We ran HSE06 ΔSCF on r2SCAN+rVV10 geometries on an N atom (in C6H18HfN3; bonded to 2 C and Hf; one of 3 alike) of the adsorbed product of the step O-H* + HfCp(NMe2)3 → O-Hf(NMe2)3* + CpH on OH-terminated α-cristobalite SiO2(101) bearing 4.9 single Si–OH groups per square nanometer (surface coverage 0.61 nm⁻²) (remark: not checked against measurements; the product may have lower forms) and found that its N 1s CLS (reference: N bonded to 2 C and 1 Hf in CpHf(NMe2)3 gas) is 0.18 eV.
When an N atom (in C6H19HfN4; bonded to 2 H and N; accepting an H bond from N) of the adsorbed product of the step N-Hf(NEtMe)3* + N2H4 → N-Hf(NEtMe)2(NHNH2)* + HNEtMe (earlier: Hf(NEtMe)4 binds at N-H and loses NEtMe as HNEtMe) on NH2- and NH-covered beta-phase Si3N4(0001) (6.0 and 6.0 per nm², respectively) (surface coverage 0.67 nm⁻²) is calculated with HSE06 ΔSCF on r2SCAN+rVV10 geometries (remark: not checked against measurements; the product may have lower forms), the N 1s core-electron binding energy shift (ΔCEBE) relative to N bound to 2 H and N in an isolated N2H4 molecule is -2.13 eV.